Crystal  Space group  Case  Method  Result
Al4NP2Sb  Pmm2  -  r2SCAN  density of electronic states g(E) within roughly 0.4 eV on either side of the Fermi level 0.079 states/eV per atom
La2ZnPtO6  P21/c  Se substituting for O (site 3 of 3), 1 in 24  HSE06  lattice parameter along the a axis 5.610 Å; b-axis length 5.830 Å; unit-cell parameter c 9.733 Å; average distance from the dopant site to its 2 nearest neighbors 2.320 Å; lattice volume change on a per-atom basis 4.111 %